First-principles data

single-silanol-terminated (101) surface of α-cristobalite SiO₂ with a hydroxyl density of 4.9 nm⁻², etch step (*O)3SiCl + HCl(g) + H2O(g) → (*O)2SiCl2 + *OH + H2O(g) (HCl breaking the Si-O back bond, with H2O as the proton's relay), 1.63 nm² cell by HSE06-D3(BJ)//r2SCAN+rVV10 -> computed thin-slab energy gap before the reaction step, taking surface states into account 7.70 eV, E_HOMO (slab, before reaction, vs. vacuum) -9.13 eV, position of the slab's lowest empty level prior to reaction, with the vacuum level set to zero -1.43 eV, computed electronic gap of the thin slab model at the TS geometry, counting surface states 6.04 eV, computed band gap Eg of the thin slab after reaction (surface states included, any gas-phase product removed) 7.22 eV, highest occupied orbital energy ε_HOMO of the slab relative to E_vac (post-step, any volatile product removed) -8.74 eV
Si(100)-(2×1), with one F on each dimer atom, etch step (*Si)2CF2 → the surface without it + CF2(g) (CF2 leaving; once the site has reacted with 1 F2; C in place of the reacting Si atom), 1.18 nm² cell by HSE06-D3(BJ)//r2SCAN+rVV10 (remark: its k-points omit Γ, so the gap may be too wide) -> computed thin-slab energy gap before the reaction step, taking surface states into account 1.92 eV, E_HOMO (slab, before reaction, vs. vacuum) -7.17 eV, position of the slab's lowest empty level prior to reaction, with the vacuum level set to zero -5.25 eV, computed band gap Eg of the thin slab after reaction (surface states included, any gas-phase product removed) 1.33 eV, highest occupied orbital energy ε_HOMO of the slab relative to E_vac (post-step, any volatile product removed) -7.04 eV, E_LUMO − E_vac of the slab (after the step, any gaseous product desorbed) -5.71 eV
NH₂/NH-terminated β-Si₃N₄(0001) (6.0 and 6.0 nm⁻², respectively), reaction N-SiH2(NH2)* + NH3 → N-SiH(NH2)2* + H2 (co-reactant's ligand exchange; following N-H* + SiH2(NEt2)2 → N-SiH2(NEt2)* + HNEt2 and then N-SiH2(NEt2)* + NH3 → N-SiH2(NH2)* + HNEt2; the grafted Si is bonded to one NH of the surface), 1.50 nm² cell by HSE06-D3(BJ)//r2SCAN+rVV10 -> computed E_LUMO − E_HOMO of the thin slab before the step (surface states counted) 4.18 eV, pre-reaction HOMO level of the slab relative to E_vac -4.90 eV, slab ε_LUMO referenced to the vacuum level (before reaction) -0.73 eV, computed band gap of the thin slab after the reaction step (surface states included, any gas-phase product removed) 4.26 eV, highest occupied orbital energy E_HOMO of the reacted slab (vacuum level at zero, any gaseous product desorbed) -5.02 eV, E_LUMO of the reacted slab vs. vacuum (any gas-phase product removed) -0.75 eV
GaN (101̄0) facet with one Ga–NH₂ bond per top Ga and one N–H bond per top N, reaction N-H* + GaCl3 → N-GaCl2* + HCl (first ligand exchange), 0.99 nm² cell by r2SCAN+rVV10 -> computed E_LUMO − E_HOMO of the thin slab before the step (surface states counted) 2.56 eV, computed band gap of the thin slab after the reaction step (surface states included, any gas-phase product removed) 2.57 eV
OH-functionalized amorphous Ta₂O₅ at 4.7 OH/nm², etch step HBr(g) → Br (held as an anion, near the surface but with no covalent bond to it) + H (on 1 O) (HBr splitting its H-Br bond, starting over Ta and O), 1.27 nm² cell by HSE06-D3(BJ)//r2SCAN+rVV10 (remark: one patch of a glass that a learned potential made; the surface is metastable, as it has a lower form) -> computed thin-slab energy gap before the reaction step, taking surface states into account 4.80 eV, E_HOMO (slab, before reaction, vs. vacuum) -7.42 eV, position of the slab's lowest empty level prior to reaction, with the vacuum level set to zero -2.62 eV, computed thin-slab band gap including surface states with the products adsorbed 3.96 eV
amorphous Si2N2O with 1.7 NH2, 3.4 OH and 3.4 NH per nm², etch step (*N)(*O)2Si(NH2) + HF(g) + HF(g) → (*O)2SiF(NH2) + *NH + HF(g) (HF breaking the Si-N back bond, with a second HF as the proton's relay), at the Si that starts bonded to O at 1.63, O at 1.64, N at 1.71 and N at 1.72 Å, whose 1.72 Å bond breaks, 1.18 nm² cell by HSE06-D3(BJ)//r2SCAN+rVV10 (remark: one patch of a glass that a learned potential made; one site of one small amorphous model; the surface is metastable, as it has a lower form) -> computed thin-slab energy gap before the reaction step, taking surface states into account 5.19 eV, E_HOMO (slab, before reaction, vs. vacuum) -6.25 eV, position of the slab's lowest empty level prior to reaction, with the vacuum level set to zero -1.06 eV
H-terminated Ge(100)-(2×1) (one H per dimer atom), etch step (*Ge)2(*GeH)GeH + HBr(g) → (*Ge)(*GeH)GeHBr + *GeH (HBr breaking the Ge-Ge back bond), 1.28 nm² cell by r2SCAN+rVV10 (remark: its k-points omit Γ, so the gap may be too wide) -> computed thin-slab energy gap before the reaction step, taking surface states into account 1.38 eV, computed band gap Eg of the thin slab after reaction (surface states included, any gas-phase product removed) 1.42 eV
α-Al₂O₃(0001) bearing 15.3 bridging OH per nm² (hydroxylated), reaction O-H* + SnCl4 → O-SnCl3* + HCl (first ligand exchange), 1.37 nm² cell by r2SCAN+rVV10 -> computed E_LUMO − E_HOMO of the thin slab before the step (surface states counted) 4.97 eV, computed band gap of the thin slab after the reaction step (surface states included, any gas-phase product removed) 4.31 eV
Si₀.₅Ge₀.₅(100)-(2×1):F (one F per dimer atom), etch step F2(g) → F (on a further Ge and a further Ge) + F (on the site's own Ge), with the surface's Ge-Ge parted (the first reaction of F2 near the Ge-Si back bond of (*Ge)(*Si)GeF2; once the site has reacted with 1 F2), at a site with one Ge that starts bonded to F at 1.72, F at 1.78, Si at 2.40 and Ge at 2.43 Å, 1.22 nm² cell by HSE06-D3(BJ)//r2SCAN+rVV10 (remark: its k-points omit Γ, so the gap may be too wide; one random arrangement of the alloy) -> computed thin-slab energy gap before the reaction step, taking surface states into account 1.91 eV, E_HOMO (slab, before reaction, vs. vacuum) -7.36 eV, position of the slab's lowest empty level prior to reaction, with the vacuum level set to zero -5.45 eV, computed thin-slab band gap including surface states with the products adsorbed 1.56 eV
hydrogen-covered (112̄0) surface of 4H-SiC, neutral O atom on C's site, 1.07 nm² cell by HSE06-D3(BJ)//r2SCAN+rVV10 (remark: its electronic state is in doubt; its k-points omit Γ, so the gap may be too wide) -> computed gap of the thin slab with its surface states (with O in the top atomic layer, without that site's H) 0.47 eV, highest occupied level of the slab (with O in the top atomic layer, without that site's H, relative to vacuum) -2.23 eV, lowest unoccupied level of the slab (with O in the top atomic layer, without that site's H, relative to vacuum) -1.76 eV
hydroxylated m-HfO₂(1̄11) slab carrying 2.3 terminal OH and 2.3 bridging OH groups per square nanometre, reaction O-H* + SiH3Cl → O-SiH3* + HCl (first ligand exchange), 1.31 nm² cell by HSE06-D3(BJ)//r2SCAN+rVV10 (remark: other bonds change too) -> computed band gap of the thin slab after the reaction step (surface states included, any gas-phase product removed) 5.78 eV, highest occupied orbital energy E_HOMO of the reacted slab (vacuum level at zero, any gaseous product desorbed) -7.55 eV, E_LUMO of the reacted slab vs. vacuum (any gas-phase product removed) -1.77 eV
(2×1)-reconstructed diamond(100) surface, each dimer carbon bonded to a single H, etch step (*C)2(*CH)CH + H2O(g) → (*C)2(*CH)C(OH) + H2(g) (H2O replacing H), 1.01 nm² cell by HSE06-D3(BJ)//r2SCAN+rVV10 (remark: its k-points omit Γ, so the gap may be too wide) -> computed thin-slab energy gap before the reaction step, taking surface states into account 4.62 eV, E_HOMO (slab, before reaction, vs. vacuum) -5.11 eV, position of the slab's lowest empty level prior to reaction, with the vacuum level set to zero -0.49 eV, computed electronic gap of the thin slab model at the TS geometry, counting surface states 0.97 eV, computed band gap Eg of the thin slab after reaction (surface states included, any gas-phase product removed) 4.61 eV, highest occupied orbital energy ε_HOMO of the slab relative to E_vac (post-step, any volatile product removed) -5.19 eV
bare GaSb(110), etch step *Ga + *SbH2 + HCl(g) → *Ga-Cl + SbH3(g) (HCl turning SbH2 into SbH3; once the site has reacted with 2 HCl), 1.58 nm² cell by HSE06-D3(BJ)//r2SCAN+rVV10 (remark: its k-points omit Γ, so the gap may be too wide; the saddle covers only a later part of the step) -> computed electronic gap of the thin slab model at the TS geometry, counting surface states 1.59 eV
Y₂O₃(111) (bixbyite, Ia-3, clean surface), etch step *Y + *OH + HCl(g) → *Y-Cl + H2O(g) (HCl turning OH into H2O; once the site has reacted with 1 HCl), 1.94 nm² cell by HSE06-D3(BJ)//r2SCAN+rVV10 -> computed thin-slab energy gap before the reaction step, taking surface states into account 4.38 eV, E_HOMO (slab, before reaction, vs. vacuum) -6.44 eV, position of the slab's lowest empty level prior to reaction, with the vacuum level set to zero -2.06 eV, computed electronic gap of the thin slab model at the TS geometry, counting surface states 4.39 eV, computed band gap Eg of the thin slab after reaction (surface states included, any gas-phase product removed) 4.39 eV, highest occupied orbital energy ε_HOMO of the slab relative to E_vac (post-step, any volatile product removed) -6.71 eV
bare β-Ga₂O₃(010) slab, etch step *GaCl2 + HCl(g) → *GaCl2-Cl + H (on 1 O), where Cl is shared with Ga (HCl splitting its H-Cl bond; once the site has reacted with 2 HCl), 1.37 nm² cell by HSE06-D3(BJ)//r2SCAN+rVV10 (remark: the surface is metastable, as it has a lower form) -> computed thin-slab energy gap before the reaction step, taking surface states into account 3.08 eV, E_HOMO (slab, before reaction, vs. vacuum) -7.32 eV, position of the slab's lowest empty level prior to reaction, with the vacuum level set to zero -4.24 eV
H-covered AlN(0001)-2×2 with N adatoms, neutral As atom on N's site, 1.00 nm² cell by HSE06-D3(BJ)//r2SCAN+rVV10 (remark: includes a rearrangement of the surface; its k-points omit Γ, so the gap may be too wide) -> computed gap of the thin slab with its surface states (with As in the fourth atomic layer) 4.02 eV, highest occupied level of the slab (with As in the fourth atomic layer, relative to vacuum) -5.79 eV, lowest unoccupied level of the slab (with As in the fourth atomic layer, relative to vacuum) -1.78 eV, computed Eg of the slab (surface states included), As in the sixth atomic layer 4.33 eV, highest occupied level of the slab (with As in the sixth atomic layer, relative to vacuum) -6.12 eV, lowest unoccupied level of the slab (with As in the sixth atomic layer, relative to vacuum) -1.79 eV